GGA-PBEsol predicts that the (112) ThFe$_2$SiC surface (space group #63) (non-spin-polarized) has a γ$_{surf}$ of 1.94 J m-2. r²SCAN predicts that the (21$\bar{3}$0) Y$_8$Si$_{11}$ surface (space group #187) has a γ$_{surf}$ of 0.64 J m-2. r²SCAN gives the (111) HgZn$_7$In$_8$P$_8$S$_8$ surface (space group #1) a γ$_{surf}$ of 0.65 J m-2. r²SCAN predicts that the (130) YCu$_4$Si$_2$ surface (space group #65) has a γ$_{surf}$ of 1.48 J m-2. r²SCAN predicts that a (011)-oriented Na₄CuTeO₆ surface (space group P2/c, no. 13) has a γ$_{surf}$ of 0.73 J m-2. r²SCAN predicts that the (101) inverse spinel Mg$_2$SnO$_4$ surface (space group #74) has a γ$_{surf}$ of 1.56 J m-2. r²SCAN gives the (011) Tb$_2$Ni$_2$Sn surface (space group #71) (non-spin-polarized) a γ$_{surf}$ of 1.34 J m-2. r²SCAN+rVV10 predicts that the (001) surface of SnC6P2H18Cl4 (space group P21/c) has a γ$_{surf}$ of 0.12 J m-2. In the lab, TiO2 (rutile, P42/mnm) shows a mean surface energy of 2.2 J/m² (anhydrous surface). r²SCAN predicts that the (101) ramsdellite TiO$_2$ surface has a γ$_{surf}$ of 0.66 J m-2. r²SCAN predicts that the (211) surface of PrMg8Zn4 (space group I4/mmm) has a γ$_{surf}$ of 1.00 J m-2. r²SCAN+rVV10 predicts that the (041) Bi$_2$TeSe$_5$ surface (space group #63) has a γ$_{surf}$ of 0.23 J m-2. r²SCAN+rVV10 predicts that the (210) surface of Sr4PbAs4 (space group P-43n) (remark: may be polar) has a γ$_{surf}$ of 0.76 J m-2. r²SCAN+rVV10 predicts that the (110) CsAuSnS$_3$ surface (space group #12) has a γ$_{surf}$ of 0.18 J m-2. GGA-PBEsol gives the (111) surface of CrB-type HfAl (space group Cmcm) a γ$_{surf}$ of 1.88 J m-2. r²SCAN predicts that the (031) Mn$_3$Fe$_{13}$ surface (space group #38) has a γ$_{surf}$ of 2.43 J m-2. r²SCAN predicts that the (001) surface of La6Co13Bi (space group I4/mcm) has a γ$_{surf}$ of 0.73 J m-2. r²SCAN gives the (111) MnGa$_2$ surface (space group #123) a γ$_{surf}$ of 1.31 J m-2. r²SCAN+rVV10 predicts that the (212) TiAuAl$_2$ surface (space group #123) has a γ$_{surf}$ of 2.01 J m-2. r²SCAN gives the (11$\bar{2}$0) AlB2-type ThSi$_2$ surface a γ$_{surf}$ of 0.96 J m-2. GGA-PBEsol gives the (0001) surface of V3GaC2 (space group P63/mmc) a γ$_{surf}$ of 2.48 J m-2. r²SCAN gives the (100) Pd$_5$AlP surface (space group #123) a γ$_{surf}$ of 1.55 J m-2. r²SCAN predicts that the (01$\bar{1}$2) NaBS$_2$ surface (space group #167) has a γ$_{surf}$ of 0.19 J m-2. r²SCAN gives a (210)-oriented Mg₂Ir₅ZnB₂ surface (space group P4/mbm, no. 127) a γ$_{surf}$ of 2.12 J m-2. r²SCAN predicts that the (103) MgBeSn$_2$P$_4$ surface (space group #82) (remark: may be polar) has a γ$_{surf}$ of 0.91 J m-2. r²SCAN+rVV10 gives the (210) Mg$_5$Te$_4$S surface (space group #82) a γ$_{surf}$ of 0.51 J m-2. r²SCAN gives the (101) La$_3$Pd$_5$Si surface (space group #74) a γ$_{surf}$ of 1.01 J m-2. r²SCAN predicts that the (21$\bar{3}$0) WMoC$_2$ surface (space group #187) has a γ$_{surf}$ of 3.87 J m-2. r²SCAN predicts that the (011) surface of V9Fe3Ga4 (space group Pm) has a γ$_{surf}$ of 2.25 J m-2. RPBE gives the (001) Pr$_2$Ni$_5$B$_4$ surface (space group #12) (non-spin-polarized) a γ$_{surf}$ of 1.15 J m-2. r²SCAN+rVV10 gives the (20$\bar{1}$) BSe surface (space group #12) a γ$_{surf}$ of 0.14 J m-2. r²SCAN predicts that the (10-10) surface of Ag3AuS2 (space group R-3m) has a γ$_{surf}$ of 0.25 J m-2. r²SCAN gives the (001) TiPd$_2$ surface (space group #139) a γ$_{surf}$ of 1.80 J m-2.